Computed values

- B4 zinc monoxide, Mg_Zn-Cu_Zn associate, charge +1, spin 1, about C1 symmetry, nucleus: Zn with 4 O at 1.95 to 2.04 Å, 3.29 Å from the atom with the most spin: r²SCAN on HSE06 geometries ⁶⁷Zn quadrupolar coupling constant CQ 9.89 MHz, Voronoi spin population of the atom 0.007 electrons